DFT results

tetragonal AgY2Ge2 [P4/mbm, no. 127], +2% biaxial strain in the (100) plane, other dimensions held / DFT (r2SCAN) (remark: doubtful: the average over energy may be far from the value at the Fermi level itself, and can even change the other way) / density of states within about 0.2 eV of the Fermi energy 0.466 states/eV per atom
Lu2YSc3O9 [P3m1], +1.5% biaxial strain in the (0001) plane / MS2 / volume per atom 12.1 Å³ per atom
ScBP2 [P-3m1] / rVV10 / density of states within about 0.2 eV of the Fermi energy 0.266 states/eV per atom
Hf9V3WAs [P63/mmc] / DFT (PBE) / total magnetic moment per atom 0.00 μB/atom
tetragonal Cs3TiF7 [P4/mbm, no. 127], +2.4% biaxial strain in the (001) plane / DFT (PBE) / strain perpendicular to the (001) plane -1.971 %
CaPbZr2O6 [P4/mmm] / DFT (PBE) (remark: doubtful: it includes the strain energy of another functional's geometry) / formation energy from the elements -2.78 eV per atom
orthorhombic Ba3Ti2SnO9 [Cmm2, no. 35] / RPBE / volume per atom 14.4 Å³ per atom
monoclinic ordered Sn0.5Ge1.5SiN4 [Pm, no. 6], +0.5% biaxial strain in the (010) plane / DFT (PBE) / ΔE vs. the undeformed cell 0.654 meV atom⁻¹ / mean biaxial stress (tension positive) 1.861 GPa
tetragonal LuTlTe2 [I4/mcm, no. 140] / PET-MAD-S 1.6 (machine-learned potential) / lowest optical phonon frequency at Γ (imaginary shown as negative) 20.75 cm⁻¹
CoCuGeSi [Pmc21], +1.2% uniaxial strain along [010] / optB88-vdW / density of states within about 0.2 eV of the Fermi energy 0.331 states/eV per atom
hexagonal WReSe4 [P-6m2, no. 187] / DFT (PBE) (remark: doubtful: it includes the strain energy of another functional's geometry) / formation energy from the elements -0.29 eV per atom
cubic ordered Na0.5Li0.5Mn2S4 [F-43m, no. 216] / MACE-MPA-0 (machine-learned potential) / lowest optical phonon frequency at Γ (imaginary shown as negative) 107.3 cm⁻¹
monoclinic ordered Si0.375Ge0.625 [Pm, no. 6], +2% biaxial strain in the (010) plane / DFT (PBEsol) / mean biaxial stress (tension positive) 3.277 GPa
hexagonal Cs4SnPI3 [P-6m2, no. 187] / SevenNet-l3i5+D3(BJ) (machine-learned potential) / volume per atom 54.3 Å³ per atom
tetragonal SrMg2N2 [P4mm, no. 99], -1.5% uniaxial strain along [100] / TPSS / orientationally averaged effective hole mass (harmonic average) 1.179 m_0
tetragonal Ni6CdAlC2 [P4/mmm, no. 123] / DFT (PBE) / density of states within about 0.2 eV of the Fermi energy 0.551 states/eV per atom